First-principles data

| formula | space group | case | theory | remark | result | expt. |
|---|---|---|---|---|---|---|
| Mg3N2 | Ia-3 | - | PBEsol+D3(BJ) | doubtful: it includes the strain energy of another functional's geometry | E_f -0.90 eV atom⁻¹ | formation enthalpy -461.1 kJ/mol (298 K) |
| MnCu4S5 | I-4 | (100) surface, 8.1 Å film | DFT-HSE06 | - | total magnetic moment per atom 0.10 μ_B/atom | - |
| Zr2SSe3 | Pmn2_1, no. 31 | free-standing 2D crystal, 1 layer | rVV10 | - | electron affinity χ 5.29 eV | - |
| IrRh | P4/mmm, no. 123 | neutral rhodium vacancy, 32-atom cell | DFT-PBEsol | - | near-Fermi-level density of states (DOS, window half-width ≈ 0.4 eV) 1.171 states/eV per atom | - |
| CaTl2Br4 | C2/m | (100) surface, 12.2 Å film | DFT-r2SCAN | - | electron affinity χ 2.67 eV | - |
| SnPb4HgSe6 | C2, no. 5 | - | DFT-HSE06 | doubtful: it includes the strain energy of another functional's geometry | E_f -0.48 eV atom⁻¹ | - |
| NiCuSb2 | P-3m1 | (10-10) surface, 3.5 Å film | DFT-r2SCAN | doubtful | WF 4.91 eV | - |
| TaAlSi | P3_212, no. 153 | - | DFT-HSE06 | doubtful: it includes the strain energy of another functional's geometry | E_f -0.41 eV atom⁻¹ | - |
| MgNiIn | Pnma, no. 62 | - | DFT-r2SCAN | - | near-Fermi-level density of states (DOS, window half-width ≈ 0.4 eV) 0.458 states/eV per atom | - |
| FeCo4PtNi6 | Immm, no. 71 | - | PET-OMat-S (machine-learned potential) | - | volume per atom 11.4 Å³/atom | - |
| TiSe3 | P2_1/m, no. 11 | - | HSE06+D3 | - | theoretical energy gap 0.53 eV | - |
| TaRhSi | Pnma, no. 62 | tantalum-site niobium, 1 in 8 | HISS | doubtful: the average over energy may be far from the value at the Fermi level itself, and can even change the other way | near-Fermi-level density of states (DOS, window half-width ≈ 0.4 eV) 0.171 states/eV per atom | - |
| Ga4TeS3 | Cm | sheet, 1 layer | HISS+SOC | doubtful | ionization energy 5.89 eV | - |
| Au5Sn | R32, no. 155 | tin-site yttrium, 1 in 4 | BEEF-vdW | - | near-Fermi-level density of states (DOS, window half-width ≈ 0.4 eV) 0.301 states/eV per atom | - |
| Ga6PAs5 | P-4m2, no. 115 | neutral phosphorus on the arsenic site (site 2 of 3), 24-atom cell, from the pure elements | DFT-HSE06 | doubtful: it includes the strain energy of another functional's geometry | E_f -0.04 eV | - |
| Nb4V2C3 | - | (10-10) film, about 9 Å thick ({11-20} on the underlying hexagonal axes), with Ta for the outermost Nb | HISS | - | near-Fermi-level density of states (DOS, window half-width ≈ 0.2 eV) 0.274 states/eV per atom; spin polarization near EF -13.61 %; largest local spin magnetic moment μ_spin 1.539 μB | - |
| Zr2ZnN | Cmcm, no. 63 | - | DFT-r2SCAN | - | volume per atom 15.6 Å³/atom | - |
| Y5Ge3O | P6_3/mcm, no. 193 | yttrium-site lanthanum (8-fold site), 1 in 20 | r2SCAN+SOC | doubtful: it includes the strain energy of another functional's geometry | energy of substitution 0.62 eV | - |
| W2N3 | P63/mmc | - | DFT-HSE06 | - | near-Fermi-level density of states (DOS, window half-width ≈ 0.4 eV) 0.266 states/eV per atom | - |
| IrCo2Al4 | R-3m, no. 166 | - | PET-OMat-S (machine-learned potential) | - | isotropic shear modulus μ (Hill approximation) 82.68 GPa; VRH-averaged elastic modulus E 209.4 GPa; C11 278.7 GPa; C12 101.2 GPa; C13 82.72 GPa; C33 256.5 GPa | - |
| Sc2AlN | P6_3/mmc, no. 194 | nitrogen-site carbon, 25% C | DFT-HSE06 | - | near-Fermi-level density of states (DOS, window half-width ≈ 0.4 eV) 0.370 states/eV per atom | - |
| CsAcSSe | R3m, no. 160 | - | DFT-PBEsol | - | bulk elastic modulus 32 GPa | - |
| Pt7Ag5(001) slab | C2/m, no. 12 | 6.9 Å film | DFT (LDA) | - | WF 5.85 eV | - |
| delta-MoN | P6_3mc, no. 186 | molybdenum-site chromium (site 1 of 2), 1 in 16 | OFR2 | - | near-Fermi-level density of states (DOS, window half-width ≈ 0.4 eV) 0.411 states/eV per atom | - |